Task: estimate the optPBE-vdW result for the Mg1 Pd4 Sn2 Y1 (10$\bar{1}$0) surface in R$\bar{3}$m (6.7 Å thick film).
Answer: work function 4.04 eV

Task: estimate the rVV10 result for a nanosheet of Ir1 Se4 Sn1 in C2/m (thickness of 2 layers).
Answer: work function 5.80 eV